Q: What does r²SCAN+rVV10 give for SiTe (R3m)?
A: The mass density is 5.22 g/cm³, the signed distance to the hull of all other phases (positive above) is 316 meV per atom and the atomization energy per atom is 3.43 eV atom⁻¹.

Task: estimate the HSE06 result for a neutral oxygen-site vacancy in Ca1 Ga3 La1 O7 (Cmm2).
Answer: change in total cell magnetization due to one vacancy 0.00 μ_B

Task: estimate the PBEsol result for indium vanadate-I.
Answer: calculated smallest direct band-gap energy Eg,dir 3.06 eV

Q: What does r2SCAN give for Hf4 In1 N3 (P63/mmc)?
A: The shear modulus G is 122 GPa and the modulus of elasticity is 304 GPa.

Task: estimate the r2SCAN result for the (201) Hf1 O1 Zr4 surface (C2/c).
Answer: surface energy σ 1.95 J m⁻²

Q: What does r²SCAN+U give for Ca1 Ni8 O16 Zn7 (R-3m)?
A: The bulk modulus K is 194 GPa.

Task: estimate the r2SCAN result for the (1-12) surface of W11Al4 (P-1).
Answer: work function 4.92 eV

In the lab, Ge1 In2 Li2 Se6 (Cc) shows a density of 4.642 g/cm³ (monoclinic, X-ray density).
Q: What does r²SCAN+rVV10 give for Ge1 In2 Li2 Se6 (Cc)?
A: The mass density is 4.63 g/cm³, the signed distance to the hull of all other phases (positive above) is 5 meV per atom and the atomization energy per atom is 3.44 eV atom⁻¹.

Q: What does r2SCAN give for Tl2BeSiTe4 (I-42m)?
A: The mass density is 6.56 g/cm³, the signed distance to the hull of all other phases (positive above) is 19 meV per atom and the atomization energy per atom is 3.02 eV atom⁻¹.

Q: What does r2SCAN give for the (331) Os1 Re1 V2 surface (Fm-3m)?
A: The surface energy σ is 3.44 J m⁻².

Q: What does G0W0 with spin-orbit coupling give for Ag2 Be1 Si1 Te4 (I-4)?
A: The calculated band gap Eg is 1.75 eV.

Q: What does r2SCAN give for the (111) L12 YPd3 surface (Pm-3m)?
A: The surface energy σ is 1.49 J m⁻².

Q: What does r2SCAN give for Mo2 Nb3 Ru1 (Cmmm)?
A: The total magnetic moment per atom is 0.00 μ_B/atom.

Q: What does r2SCAN give for the (011) Ge4 Nb5 surface (Pnma)?
A: The surface energy σ is 1.63 J m⁻².

Task: estimate the r²SCAN+rVV10 result for Al5 Co1 (I4/mcm).
Answer: total magnetic moment per atom 0.00 μ_B/atom

Q: What does r2SCAN give for the (101) D8m Cr5Si3 surface?
A: The surface energy σ is 1.86 J m⁻².

Task: estimate the r²SCAN+rVV10 result for Ga3 Ge1 Sm2 (Pmm2) (remark: 85% if the elements aren't told apart).
Answer: Wulff area ratio A_{hkl}/A_total for the dominant form 56 %

Q: What does r²SCAN+rVV10 give for the (110) surface of C15 ScAl2 (Fd-3m)?
A: The surface energy σ is 1.66 J m⁻².

Q: What does HSE06 give for ordered Ag2MgGe0.875Si0.125O4 (I-4)?
A: The calculated band gap Eg is 1.99 eV.

Task: estimate the the study of doping limits (r²SCAN+rVV10, against HSE06's band edges) result for Ag2 Hg1 Se1 Si1 Te3 (Cm).
Answer: n-type doping limit below the conduction band minimum 0.39 eV and Fermi-level limit for hole doping, measured upward from the top of the valence band 0.04 eV

Task: estimate the rev-vdW-DF2 result for Ag1 Ne63 (Fm-3m).
Answer: formation energy per atom 0.01 eV atom⁻¹

Task: estimate the r²SCAN+rVV10 result for (H3O)MgZr2(HSO4)(SO4)5·3H2O (P1).
Answer: bulk modulus K 28 GPa

Task: estimate the r2SCAN result for V5Se4 (C2/m).
Answer: bulk modulus K 61 GPa

Q: What does vdW-DF-cx give for Bi2 O1 Se2 (P4/nmm)?
A: The mass density is 8.26 g/cm³ and the signed distance to the hull of all other phases (positive above) is 38 meV per atom.

Q: What does r2SCAN give for the (112) Si1 Ti2 surface (I4/mcm)?
A: The surface energy σ is 2.36 J m⁻².

Q: What does r²SCAN+rVV10 give for Al1 Cu1 Hg2 Te4 (Pmn21)?
A: The energy separation to the next conduction band at the CBM is 0.46 eV, the smallest separation ΔE_min to the next band for near-edge hole states is 0.00 eV, the hole effective mass in the lightest direction is 0.56 m0, the maximum eigenvalue of the hole effective-mass tensor is 1.06 m0, the abs(Ev↑ − Ev↓) is 0.00 eV and the separation ΔE between the top valence band and the next lower band at the hole band edge is 0.03 eV.

In experiments on PdSbSe (P213), the density is 8.09 g/cm³ (milotaite, calculated from X-ray cell).
Q: What does r²SCAN+rVV10 give for milotaite (PdSbSe)?
A: The mass density is 7.94 g/cm³, the signed distance to the hull of all other phases (positive above) is -81 meV per atom, the atomization energy per atom is 3.77 eV atom⁻¹ and the total density of states (TDOS) at EF is 0.41 per eV per atom.

Task: estimate the r2SCAN result for ordered Ta0.5Nb0.5ON (C2/m) (remark: without LO-TO splitting).
Answer: highest-frequency Γ mode without LO–TO splitting 950 cm-1

Task: estimate the the study of a defect (r²SCAN, against HSE06's band edges) result for Na on Zn's site in Ag2ZnIn2S5 (Cm).
Answer: formation energy of the defect with the Fermi level at mid-gap, under growth conditions that favour it 0.45 eV

Task: estimate the r2SCAN result for As1 Te3 Zr3 (P21/m).
Answer: bulk modulus K 56 GPa

In experiments on Cd1 Cs1 Se3 Y1 (Cmcm), the density is 5.114 g/cm³ (orthorhombic, 153 K, calculated from X-ray cell).
Task: estimate the r2SCAN result for Cd1 Cs1 Se3 Y1 (Cmcm).
Answer: mass density 4.92 g/cm³, signed distance to the hull of all other phases (positive above) -8 meV per atom and atomization energy per atom 3.86 eV atom⁻¹

Q: What does G0W0 from HSE06 give for Sn1 Sr2 (Pnma) (start: HSE06)?
A: The lowest direct QP gap from one-shot GW starting from HSE06 is 0.79 eV and the minimum direct gap minus fundamental gap (G0W0 on HSE06) is 0.00 eV.